Simulation summary

When Mn substituting for Ag in AgInSe2 [R-3m] (14.3% Mn) is calculated with HSEsol (remark: doubtful: the moment doesn't fit the electron count, so bands are partly filled on this k-mesh), the calculated energy gap between occupied and unoccupied states is 0.000 eV, the M_tot per cell is 5 μ_B and the maximum site-projected spin moment is 4.625 μ_B.
We ran DFT-PBEsol on a Hf_Cu center (site 1 of 2) in kesterite CZTSe (1 in 10) and found that its calculated energy gap between occupied and unoccupied states is 0.000 eV.
When a V_Al (q = 0) center (next to 4 P) in Al5NP4 [I-4, tetragonal] (30-atom cell) is calculated with rMS-RPBEl, the calculated energy gap between occupied and unoccupied states is 0.536 eV.
We ran r²SCAN+D3(BJ)-ATM on a P_In (q = 0) center in Al4InP4Sb [R3m, rhombohedral] (40-atom cell) and found that its calculated energy gap between occupied and unoccupied states is 0.000 eV.
We ran rev-vdW-DF2 on P substituting for In in InN [F-43m] (1 in 16) and found that its calculated energy gap between occupied and unoccupied states is 0.000 eV.
When Sb substituting for P (site 1 of 4) in In6GaP4As3 [P1] (1 in 8) is calculated with DFT-PBEsol, the calculated energy gap between occupied and unoccupied states is 0.000 eV.
We ran DFT (LDA) on a Pb_Al center in ordered Ga0.5Al0.5O [R-3m, rhombohedral] (14.3% Pb) and found that its calculated energy gap between occupied and unoccupied states is 0.000 eV.
When a Ni_B center in zinc-blende boron arsenide (1 in 27) is calculated with CAM-B3LYP, the calculated energy gap between occupied and unoccupied states is 0.000 eV.
When a Cu_Cd center in chalcopyrite cadmium germanium arsenide (12.5% Cu) is calculated with DFT-r2SCAN, the calculated energy gap between occupied and unoccupied states is 0.000 eV.
We ran DFT-PBEsol on a S_Se (q = 0) center (next to 3 Pb and 3 Sn) in Sn2Pb3S3Se2 [Cm, monoclinic] (30-atom cell) and found that its calculated energy gap between occupied and unoccupied states is 0.000 eV.
We ran HISS on a Lu_Nb center in Nb2SrBa3O9 [P-3m1, trigonal] (1 in 4) and found that its calculated energy gap between occupied and unoccupied states is 1.839 eV, its M_tot per cell is 2 μ_B and its maximum site-projected spin moment is 0.658 μ_B.
When a Bi_Si center in SrSi2-type barium disilicide (1 in 32) is calculated with DFT-r2SCAN (remark: doubtful: the moment doesn't fit the electron count, so bands are partly filled on this k-mesh), the calculated energy gap between occupied and unoccupied states is 0.000 eV.
We ran DFT-PBEsol on a Sb_S center (site 3 of 3) in CdMgSSe [P3m1, trigonal] (1 in 9) and found that its calculated energy gap between occupied and unoccupied states is 0.000 eV.
When a Br_Te center (site 2 of 4) in Ga7InTe4S4 [P3m1, trigonal] (1 in 12) is calculated with DFT (LDA), the calculated energy gap between occupied and unoccupied states is 0.000 eV.
We ran r²SCAN+D3(BJ) on a C_i (q = 0) center in SnGe2C [P-6m2, hexagonal] (32-atom cell) (remark: doubtful: the moment doesn't fit the electron count, so bands are partly filled on this k-mesh) and found that its calculated energy gap between occupied and unoccupied states is 0.000 eV.
When V substituting for Al in Al2O3 [Pbcn] (6.25% V) is calculated with TASK, the calculated energy gap between occupied and unoccupied states is 0.881 eV.